Calculated properties

Al interstitial in a-GeSe, q = +1, mean over supercells by HSE06 on r2SCAN geometries (remark: not checked against measurements; a learned potential made the glass; a lower path may be missing) -> barrier to diffuse 10 Å from its lowest-energy site 1.86 eV
metathesis reaction NbBr5 + BCl3 → NbBr4Cl + BBrCl2 in the gas phase by CCSD(T)//ωB97X-D3(BJ) (remark: not checked against measurements) -> enthalpy of reaction at 298 K 11.6 kJ mol⁻¹
Ru72Al18N10 with an amorphous structure, from a melt-quench simulation by LDA on PBEsol geometries (remark: a learned potential made the glass) -> DOS at the Fermi level 0.85 states/(eV atom)
gaseous SiHFCl, name: chlorofluorosilyl radical by binary-encounter-Bethe (BEB) theory on G0W0 levels//ωB97X-D3(BJ) (remark: not checked against measurements) -> electron-impact ionisation rate coefficient for Maxwellian electrons at kT = 2 eV 1.5e-16 m³/s, electron-impact ionisation rate coefficient for Maxwellian electrons at kT = 3 eV 1.3e-15 m³/s, electron-impact ionisation rate coefficient for Maxwellian electrons at kT = 5 eV 9.2e-15 m³/s, electron-impact ionisation rate coefficient for Maxwellian electrons at kT = 10 eV 5e-14 m³/s
Al(CH3CH(CH2)CH3)(MeCp) adsorbed on Al-terminated D023-ZrAl3(110) by optB88-vdW//rev-vdW-DF2 (remark: the same calculation in rev-vdW-DF2 missed its lab check; some starts fell apart, so it may be short-lived) -> energy of formation from Al(s), CH4(g) and H2(g) 7.33 eV
rhombohedral Bi2Se3 (R-3m), yttrium substitutional on bismuth (Y_{Bi}) by r2SCAN+rVV10 -> QTAIM charge of the Y atom with the defect in the 0 charge state 1.94 e
IrAl3 (P6_3/mmc), Na3As prototype, fully relaxed shear in the (11-20)[1-100] slip system by r2SCAN -> shear component of the Cauchy stress at an imposed shear strain of 1.4% 0.53 GPa, shear component of the Cauchy stress at an imposed shear strain of 3.5% 1.57 GPa, shear component of the Cauchy stress at an imposed shear strain of 7% 3.46 GPa, shear component of the Cauchy stress at an imposed shear strain of 10.5% 4.86 GPa, shear component of the Cauchy stress at an imposed shear strain of 14% 6.68 GPa, shear component of the Cauchy stress at an imposed shear strain of 17.5% 8.27 GPa
zinc-blende GaAs, palladium substitutional on gallium (Pd_{Ga}), charge -1, spin 1, about C3v symmetry, nucleus: Ga with 4 As at 2.42 to 2.46 Å, 4.09 Å from the atom with the most spin, mean of 3 alike by DD-PBE0 on HSE06 geometries (remark: the ground state is unsure; sensitive to the k-mesh; rough, as it's sensitive to the k-mesh; the isotropic part lacks core polarization) -> ⁶⁹Ga isotropic hyperfine coupling -12.1 MHz, dipolar hyperfine coupling T(⁶⁹Ga) (A∥ = A_iso + 2T) -0.07 MHz
a 4-layer stack of GaSe in AbbA BccB AbbA BaaB stacking, sites lettered from the bottom, anions in capitals by HSE06 on r2SCAN+rVV10 geometries (remark: not checked against measurements) -> vacuum-aligned VBM (top-side vacuum, at fractional distance 0.08 from Γ to M) -5.725 eV, layer-resolved VBM weight (layer 1, numbered bottom to top) 14 %, layer-resolved VBM weight (layer 2, numbered bottom to top) 37 %, layer-resolved VBM weight (layer 3, numbered bottom to top) 35 %, layer-resolved VBM weight (layer 4, numbered bottom to top) 13 %, energy of the conduction band bottom at the zone centre with the top-side vacuum level set to zero -3.599 eV
alpha-Al2O3 (R-3c), Si on Al's site next to Zr on Al's site, charge +1, spin 1/2, about C1 symmetry, nucleus: Zr with 6 O at 1.99 to 2.19 Å, part of the defect and with the most spin by PBEsol on HSE06 geometries (remark: this charge is never the stable one) -> spin-up minus spin-down electron count in the atom's Voronoi cell 0.641 electrons
alpha-quartz SiO2, hafnium–hafnium complex (Hf_{Si}–Hf_{Si}), charge-state-specific ground-state geometry by HSE06 (remark: the pair may not be bound; not checked against measurements) -> relaxation volume ΔV_rel of the 0 charge state 43.1 Å³, slope of the defect formation energy versus biaxial strain in the (001) plane (tensile positive) for charge state 0 -169 meV/%, rate of change of the formation energy with uniaxial-stress tensile strain along [100], q = 0, lowest value over orientations -119 meV/%, strain derivative of the defect formation energy for uniaxial stress along [100] (tensile strain positive), charge state 0, maximum over defect orientations -58 meV/%
Pd diffusion along the coincidence interface of Cu(111) with Si-terminated 3C-SiC(111), periodic interface cell with 13:9 surface cells, 13.9° between the lattices, SiC strain -1.4% × -1.4% by RPBE (remark: the same calculation in r2SCAN missed its lab check; an idealized interface) -> segregation energy from the Cu lattice interior, most stable bulk site as reference (negative = stable segregation) -0.26 eV
hydroxylated rutile SnO2(110), with 4.7 terminal OH and 4.7 bridging OH per nm², reaction O-H* + InMe3 → O-InMe2* + CH4 (first ligand exchange), 1.29 nm² cell by r2SCAN+rVV10 (remark: sensitive to the slab's thickness) -> change in the pre-reaction adsorption energy on including ZPE 0.03 eV
CoCp2 adsorbed on AlN(0001), with NH2 on three in four of the top Al atoms and NH3 on the rest, not dissociated, surface concentration 1.00E14 cm-2 by HSE06-D3//r2SCAN+rVV10 (remark: not checked against measurements; the slab has an unscreened polarization field) -> binding energy to the surface (negative if bound) -0.53 eV
aqueous equilibrium [TaO(OH)4(H2O)]⁻ + C3H6O3 ⇌ [Ta(C3H4O3)(OH)4]⁻ + 2 H2O, ligand, in any protonation state: L-lactate by ωB97M-V/SMD//B3LYP-D4 with 12 explicit outer waters plus a DLPNO-CCSD(T) correction found without them (remark: not checked against measurements, and ωB97M-V/SMD's mean absolute error on binding constants is 2.5 log units) -> log10 equilibrium constant (25 °C) 7.4
antipolar Pbca Hf0.5Zr0.5O2 (100) slab in vacuum (6 cation layers), indexing cell 10.0 × 5.2 × 5.1 Å, alternate-plane Hf/Zr order, substitution per face: 1 × (2 Cl for one O) per 27 Å² by r2SCAN+rVV10 (remark: not checked against measurements) -> surface energy σ (mean of both faces, relative to the crystal and free HCl and H2O at 0 K) 1.22 J m⁻², energy with respect to the bulk monoclinic (P21/c) phase and isolated HCl and H2O molecules at 0 K 356.8 meV per cation, bulk energy of the parent phase with respect to monoclinic P21/c bulk 21.6 meV per cation, unsigned vacuum potential jump ΔV_vac between opposite faces 0.00 eV
polar Pca2₁ phase of HfO2 doped with N on 3.12% of anion sites and compensated by vacancies on 1.56% of O sites, -2% biaxially strained single-domain (001) film, Hf32O61N2 cell, axes 1 and 3 along the long axis and the fluorite-referenced polarization, respectively by r2SCAN+rVV10 (remark: not checked against measurements) -> stiffness coefficient C44 96 GPa, stiffness coefficient C55 105 GPa, stiffness coefficient C66 148 GPa
the reaction MoOCl3* → MoOCl2* + Cl* on Mo(110) precovered with 10.7 H per nm², 1.12 nm² cell by RPBE//rev-vdW-DF2 (remark: the barrier may be too low, as DFT didn't follow the whole path) -> E_TS − E(gas-phase reactant) -1.92 eV, ΔΔE_TS (covered − clean, each vs. gas phase) 1.08 eV
a-SiO2 between two TiN(001) contacts (1.7 extra O/nm²), Ti atom (bonded to 5 N at 2.11 to 2.16 Å and 1 Si at 2.78 Å; 1.9 Å from the defect's centre; in the electrode's outer plane) at an O vacancy (1.9 Å into the amorphous SiO2 from the electrode's outer plane) in a stack by LAK ΔSCF on r2SCAN geometries (remark: atoms' shifts narrowly missed their lab check; one small model of the interface) -> Ti 2p CLS vs. the same atom with the defect absent -0.42 eV
TaF5(ads) → TaF4(ads) + F(ads) on Al3Ta(110) (Al termination, H precoverage 17.2 nm⁻²), surface cell area 1.4 nm² by optB88-vdW//rev-vdW-DF2 (remark: the same calculation in rev-vdW-DF2 missed its lab check on clean surfaces' barriers; the surface itself rearranges; the search may have missed a lower arrangement of the layer; may include a further rebuilding of the surface) -> transition-state energy relative to the adsorbed reactant 0.61 eV
bixbyite In2O3, titanium–oxygen complex (Ti_{In}–O_{i}), charge +2, spin 1/2, on the In site with 6 O at a mean 2.19 Å, about C1 symmetry, nucleus: In with 6 O at 2.13 to 2.24 Å, 4.94 Å from the atom with the most spin by DD-PBE0 on HSE06 geometries (remark: the isotropic part lacks core polarization) -> Fermi contact hyperfine parameter a of ¹¹⁵In -5.18 MHz, ¹¹⁵In anisotropic HF coupling A_aniso (A∥ = A_iso + 2A_aniso) 0.47 MHz
SiGe (space group F-43m) doped with 3.7×10²⁰ cm⁻³ Mn occupying 1.56% of the Si sublattice, ordered alloy phase, periodic dopants in the neutral charge state, undoped r2SCAN lattice vectors, spin-orbit effects omitted by LAK on r2SCAN geometries (remark: not checked against measurements) -> conduction-band shift ΔE_c relative to the undoped crystal, aligned at the host cores 0.022 eV, spectral weight P_Km(k) of the conduction band edge state 94 %, manganese character of the conduction band edge 4.2 %, minority-minus-majority spin splitting of the conduction band minimum (CBM) -0.037 eV
bare Ru(10-10) slab, recoil ejection of Ru from the surface, E_recoil = 8.388 eV, directed along the outward normal, on the topmost Ru (8 Ru–Ru bonds to the slab), A_cell = 0.92 nm², T = 0 K, single run by r2SCAN molecular dynamics -> ruthenium height increase Δh at 14.47 fs 0.56 angstrom, ruthenium height increase Δh at 26.91 fs 1.01 angstrom, ruthenium height increase Δh at 43.72 fs 1.54 angstrom, ruthenium height increase Δh at 63.71 fs 2.07 angstrom, ruthenium height increase Δh at 84.07 fs 2.52 angstrom, ruthenium height increase Δh at 114.57 fs 3.04 angstrom
bare Ir(100) following sulfur adsorption, 3.4 × 10¹⁴ cm⁻² S added, reaction S(g) → S(surface), 1.18 nm² surface cell by r2SCAN+rVV10 (remark: this method missed its lab check) -> average ΔE of reaction over the coverage range from zero to the present coverage -6.28 eV
N2 adsorbed on amorphous HfO2 with 6.7 F per nm², coverage 0.84 per nm², intact by ωB97M-V//r2SCAN+rVV10 (remark: not checked against measurements; one small patch, and a learned potential made the glass; the surface is metastable, as it has a lower form) -> binding energy to the surface (negative if bound) -0.38 eV
bare β-Si3N4(10-10), Ga atom (in CH3Ga; bonded to C, and to 2 N of the surface) of reacted GaMe3 (split into CH3Ga (on N) and 2 × CH3 (on Si)), coverage 0.76 per nm² by r2SCAN on r2SCAN+rVV10 geometries (remark: other products may be lower) -> ground-state partial charge on Ga from Bader analysis 1.49 e, q_Bader(Ga) with the core hole (hole charge included) 1.77 e, core-hole-induced increase in the adsorbate's Bader electron count (overestimates CT) 0.45
reaction W((CH3)3CN)2(N(CH3)2)2* → W((CH3)3CN)2(CH3NCH2)(N(CH3)2)* + H* on Si-terminated tetragonal WSi2(112) by harmonic transition-state theory on optB88-vdW//rev-vdW-DF2 (remark: the same calculation in rev-vdW-DF2 missed its lab check on barriers) -> log10(k_1/s⁻¹), forward step, T = 200 °C -3.9, log10(k_1/s⁻¹), forward step, T = 300 °C -0.9, log10(k_1/s⁻¹), forward step, T = 400 °C 1.2, log₁₀(k_−1/s⁻¹), reverse step, per site with θ = 1 for each reacting adsorbate, T = 300 °C -2.1, base-10 logarithm of the reactive sticking coefficient at 300 °C 0.0
bare TiN(100), C atom (bonded to 2 H and 2 C) of intact adsorbed Si(nPr)(OMe)3, coverage 0.56 per nm² by RPBE ΔSCF on r2SCAN+rVV10 geometries (remark: its lab check passed, but had no case like this; the hole is probably overscreened in this small cell) -> BE(C 1s) relative to the Fermi edge with single-line experimental calibration 286.06 eV
ZrSi2 (Cmcm), freestanding 0.42-nm-diameter nanowire oriented along the [100] direction, wire stoichiometry ZrSi2, 3 atoms in the 1D unit cell by r2SCAN -> fraction of bulk bonds broken in the ideal cut (bond cutoff 3.27 Å) 62 %, undercoordinated atom fraction (as cut, before relaxation) 100 %
amorphous Al2SiO5 network, reaction Al-O + H2 → Al-H + H-O of one molecule with one Al-O bond, for one 1.92 Å Al–O bond chosen for its low-energy transition state, attacked Al coordinated by 5 O, leaving O by 3 Al, Al–O–Al angles 124° and 127° to that bond by r2SCAN+rVV10 (remark: barely checked against measurements; a learned potential made the glass; probably about 0.2 eV too low, to judge by coupled cluster on molecules; the search is unsure in glasses with a metal) -> E_TS (vs. free gas + empty glass) 0.65 eV, activation energy E_a from the lowest-energy pre-reaction state at the bond 0.84 eV
Cu2Al3 (P-3m1), freestanding 1.43 nm (11-20) film, conduction along [1-100] at 300 K, 7 atomic planes thick by r2SCAN (remark: not checked against measurements) -> ballistic conductance per unit width at E − E_F = -0.2 eV 10.5 G₀/nm, ballistic conductance per unit width at E − E_F = -0.1 eV 9.42 G₀/nm, ballistic conductance per unit width at E − E_F = +0.1 eV 8.72 G₀/nm, ballistic conductance per unit width at E − E_F = +0.2 eV 8.78 G₀/nm
diamond cubic Si, gold–tellurium complex (Au_{Si}–Te_{Si}), charge 0, spin 1/2, about Cs symmetry, nucleus: Si with 4 Si at 2.36 to 2.37 Å, 3.81 Å from the atom with the most spin, mean of 2 alike by PBEsol on HSE06 geometries (remark: the isotropic part lacks core polarization) -> isotropic part of the ²⁹Si hyperfine tensor -17.1 MHz, silicon-29 dipolar hyperfine coupling constant (A∥ − A_iso)/2 -3.51 MHz